First-principles data

formula & symmetry & method & remark & mixing enthalpy with respect to P-6m2 LiO and P-6m2 NaO [meV/atom] \\
\hline
sodium lithium oxide Na$_5$LiO$_6$ & #155 & OFR2 & doubtful: the cell and its end members may not have kept one structure & 64.69 \\